Crystal; Space group; System; Theory; Remark; Result
non-crystalline In–Ga–Zn oxide with [In]:[Ga]:[Zn] = 2:1:3; -; "O atom (bonded to 1 In and 2 Ga; 3.00 Å from the defect) at an O vacancy holding two H (charge 0; as two H on metals; the missing O was bonded to 1 Ga and 3 Zn; nearest metals Zn at 1.9 Å, Zn at 2.0 Å, Zn at 2.5 Å, Ga at 3.2 Å and Zn at 3.3 Å)"; DFT-r2SCAN; "such values missed their lab check; a learned potential made the glass"; "¹⁷O C_Q 5.27 MHz; asymmetry parameter of the nuclear quadrupole interaction 0.39"
Al₃Y; P6₃/mmc; disorder due to antisite defects, long-range order parameter 0.75, where 1 is ordered and 0 random; LDA on PBEsol geometries; the lattice partly rebuilt itself on relaxing; "Fermi-level DOS per atom 0.44 states/(eV atom); energy per atom relative to the perfect crystal 0.134 eV atom⁻¹"
dissociative electron attachment to gas-phase WCl₅(THF) yielding Cl⁻ and WCl₄(THF); -; thf: tetrahydrofuran; ωB97M-V//ωB97X-D3(BJ); not checked against measurements; minimum energy thermochemically required for the reaction at 0 K -0.94 eV
NiGa; Pm-3m; mode I cleavage on (111), with a stepped cut in a cell of 4.07 × 7.05 Å; PBEsol on rescaled r2SCAN geometries; not checked against measurements; work of cleavage into two relaxed surfaces with the energetically most favourable structure found at the r2SCAN level 3.09 J m-2
niobium-doped α-Ga₂O₃, R-3c, with Nb substituting for 1.56% of the Ga atoms (6.5×10²⁰ /cm³); -; periodic array of neutral dopants, at the undoped r2SCAN lattice, no spin-orbit coupling; DFT-r2SCAN; "not checked against measurements; one dopant per cell can't show mixed charge states; dopant states pin the Fermi level, so the carrier count is an estimate"; number of free electrons donated by each dopant atom 0.23
hydroxylated α-cristobalite SiO₂(101) (single silanols, 4.9 OH/nm²); -; "Bi atom (in C6H18BiClSbSi2; bonded to Cl and Sb, and to O of the surface) of the adsorbed product of the step O-BiCl2* + Sb(SiMe3)3 → O-BiCl(Sb(SiMe3)2)* + SiMe3Cl (earlier: BiCl3 binds at O-H and loses Cl as HCl), coverage 0.61 per nm²"; r2SCAN ΔSCF on r2SCAN+rVV10 geometries; "its lab check passed, but had no case like this; its calibration, in a metal, may not carry over; the product may have lower forms; less sure, as electrons probably drifted into a level that the hole pulls down"; binding energy Eb of the bismuth 4f7/2 level with respect to the vacuum level of the surface without adsorbates (calibrated to one measured line) 164.51 eV
solid Ni(thd)2(phen); -; molecular crystal, space group P-1, 2 formula units per primitive cell, an ordered model of a disordered crystal; PBE0-D4//rev-vdW-DF2; the same calculation in rev-vdW-DF2 missed its lab check on differences between like compounds; "static sublimation energy without vibrational contributions 170.2 kJ/mol; molar enthalpy of sublimation at T = 298 K, taken as the electronic sublimation energy minus 2RT 165.3 kJ/mol; D4 dispersion correction to the static sublimation energy 194.8 kJ/mol"
CuAu-I ordered InGaAs₂; -; pair made of silicon at the indium position and the indium vacancy, In and Ga in alternate (001) planes (the real alloy is mostly random), charge -1, Cs symmetry; HSE06 at r2SCAN's lattice; -; average Si–As bond length (4 bonds of the defect Si, 64-site supercell, single k-point) 2.429 Å
adsorbed Fe_3 cluster on the clean (001) surface of C54-type TiSi₂; -; lowest form found, including any reaction with the surface; r2SCAN+rVV10; "may include a change of the surface itself; it reacts with the surface, and a lower structure may well be missing; its magnetic state differs between methods; the thin slab distorts; the surface is metastable, as it has a lower form"; "closest Fe···Fe contact within the cluster 2.41 Å; min. distance to a surface silicon atom 2.20 Å; sum of the Bader charges of the cluster atoms -1.15 e; total Hirshfeld spin moment of the cluster 5.6 μB; cluster–support adhesion energy, E_adh (gas-phase cluster fixed in the adsorbed geometry as reference, positive for binding) 11.19 eV"
CH₃CHCH adsorbed on the Ir(100) surface; -; -; r2SCAN+rVV10//rev-vdW-DF2; "the same calculation in rev-vdW-DF2 missed its lab check; some starts fell apart, so it may be short-lived"; E_form using CH₄ gas and H₂ gas as references 1.53 eV
surface obtained by adding 4.8 O atoms per nm² to bare Al(111); -; recoil ejection of O from the surface, kick along the outward normal to the O atom, which has 3 O-Al bonds to the surface and lies 0.01 Å below the highest atom, 0.83 nm² cell at 0 K; PBEsol on r2SCAN geometries; "the same calculation in r2SCAN missed its lab check on differences between elements' cohesive energies; may be of another electronic state than r2SCAN's"; unrelaxed removal energy of neutral O (all atoms fixed) 8.15 eV
amorphous phase of TiSi₂O₆; -; one NO molecule, at one cell's bottleneck, in a ring of 3 Ti, 3 Si and 6 O atoms, centred 2.16 Å from the nearest atom of the undisturbed glass, closest contact N to O 2.32 Å; transition-state theory on r2SCAN+rVV10; "not checked against measurements; a learned potential made the glass; the search can miss sites where the gas takes an electron or reacts; may hold only below about 10^5 Pa; uncertain by an order of magnitude or more; a real film may be far more permeable"; cell-specific log10 permeability (mol/(m s Pa), dilute gas, T = 25 °C) -28.1
OH adsorbed on Si(111), with one OH on each top Si atom; -; coverage 0.87 per nm², intact; r2SCAN+rVV10; "an idealized termination; a bond of the surface opens"; "closest bonding distance of adsorbate O to surface Si 1.67 Å; r_min(H···O), hydrogen bond O–H···O with adsorbate as H donor 1.77 Å; largest change in O–H bond distance upon adsorption 0.005 Å"
1T-PtS₂ monolayer, free-standing, with one top-side S point vacancy and one V atom; -; -; rev-vdW-DF2 on r2SCAN+rVV10 geometries; "not checked against measurements; a trap on the path costs more to leave; from below, a trap on the path costs more to leave"; "permeation barrier through the sheet from the upper side, relative to the adsorption site where the atom lands 1.30 eV; penetration barrier from below, relative to the landing site 0.82 eV"
Mo in place of one Si atom 2.3 Å below the Mo/Si-terminated tetragonal MoSi2(110) surface; -; -; rev-vdW-DF2; this method missed its lab check on pure metals; "substitution energy of Mo for Si relative to bulk Mo and bulk Si 2.18 eV; segregation energy E_seg with respect to the same type of site at a depth of 4.5 Å (negative if this site is favoured) -0.82 eV"
amorphous GaZnO_x (Ga/Zn = 2/1); -; O atom (neighbours Ga at 1.82 Å (which has 4 O), Ga at 1.84 Å (4 O), Ga at 1.99 Å (5 O)), defect-free, quenched sample 3, 1 eV broadening, energy scale calibrated to ZnO's measured peak; r2SCAN with a full core hole; "such values missed their lab check; a learned potential made the glass"; "oxygen K-edge XAS onset (0.25 Mb cross-section threshold) 532.93 eV; O K-edge absorption centroid position in the 528–548 eV window 538.98 eV; O K-edge XAS peak position (1st of 3 peaks) 534.4 eV; O K-edge NEXAFS peak energy (2nd peak out of 3) 536.6 eV; O K-edge photoabsorption peak location (no. 3 of 3) 540.5 eV"
a Si vacancy near the interface of SiO2 on Si(111); -; 7.8 Å into the Si from interface 2, at a site bonded to 4 Si; HISS; "one site in one model; the same calculation in HSE06 missed its lab check"; (+2/+1) charge transition level above the Si VBM 0.06 eV
4H-SiC; -; pair made of magnesium at the silicon position and scandium at the silicon position, 4H polytype, charge -1, Cs symmetry, atom: the defect's Mg, with 4 C as neighbours; DFT-r2SCAN; the ground state's spin is unsure; "highest single-atom vibrational wavenumber with all other atoms frozen 419 cm^-1; ν̃_E (intermediate-stiffness axis, all other atoms fixed) 380 cm^-1; single-atom vibrational frequency in the softest direction with all other atoms frozen 354 cm^-1"
monoclinic-phase HfO₂ (P21/c) with 3.12% of anion sites occupied by N and 3.12% by H; -; stress-free, Hf32O60N2H2 cell; r2SCAN+rVV10; not checked against measurements; mean high-frequency relative permittivity 4.68
MgZn₃Se₄; P-43m; zirconium at the zinc position, an ordered alloy; DD-RSH-CAM; less sure for a partly filled d or f shell; "charge-state transition level (1+/2+) referenced to the VBM 1.72 eV; charge-state transition level (1+/2+) under the CBM 1.65 eV; charge-state transition level (0/1+) referenced to the VBM 2.79 eV; charge-state transition level (0/1+) under the CBM 0.58 eV"
isolated slab with 5 metal-atom layers built from bulk antipolar Pbca Hf₀.₅Zr₀.₅O₂ in the (211) orientation; -; indexed on a 10.0 × 5.2 × 5.1 Å cell, Hf and Zr in alternate planes, with 4 × (O replaced by NH) on each face per 90 Å² cell; r2SCAN+rVV10; "not checked against measurements; sensitive to the arrangement of H"; "average M–O_2c bond length at the lower-vacuum-level surface 1.99 Å; mean net Bader charge of O with 2 nearest-neighbor cations at the face with the lower E_vac -1.27 e; average M–O_3c bond length at the lower-vacuum-level surface 2.15 Å; mean net Bader charge of O with 3 nearest-neighbor cations at the face with the lower E_vac -1.35 e; average M–O_4c bond length at the lower-vacuum-level surface 2.18 Å; mean net Bader charge of O with 4 nearest-neighbor cations at the face with the lower E_vac -1.34 e"
reaction Co(tmeda)Cl2(g) + HCHO(g) → Co(s) + CH3N(CH3)CHCHN(CH3)CH3(g) + CO(g) + H2(g) + 2 HCl(g); -; tmeda: tetramethylethylenediamine; r2SCAN+rVV10//rev-vdW-DF2; this method missed its lab check, putting depositions too far uphill; "ΔE_elec of reaction 3.14 eV; reaction free energy ΔG(T = 200 °C, pi = 1 bar for each gas) 0.71 eV; reaction free energy ΔG(T = 300 °C, pi = 1 bar for each gas) 0.29 eV; reaction free energy ΔG(T = 400 °C, pi = 1 bar for each gas) -0.12 eV"
gaseous RhMe(CO)2; -; name: dicarbonyl(methyl)rhodium; G0W0@ωB97X-D3(BJ)//ωB97X-D3(BJ); not checked against measurements; "BE of occupied level 1 (levels counted from the highest, degeneracies grouped) 8.3 eV; BE of occupied level 2 (levels counted from the highest, degeneracies grouped) 9.1 eV; BE of occupied level 3 (levels counted from the highest, degeneracies grouped) 9.5 eV; BE of occupied level 4 (levels counted from the highest, degeneracies grouped) 9.9 eV; BE of occupied level 5 (levels counted from the highest, degeneracies grouped) 10.2 eV; BE of occupied level 6 (levels counted from the highest, degeneracies grouped) 13.7 eV"
interstitial H near the interface of SiO2 on relaxed Si0.25Ge0.75(001); -; 1.0 Å into the amorphous SiO2 from interface 2, bonded to 1 Ge + 1 Si at charge +1, bonded to 1 Si at charge -1; TASK; "one site in one model; its depth differs with its charge; the same calculation in HSE06 missed its lab check"; effective correlation energy U for defect charge q = 0 -0.47 eV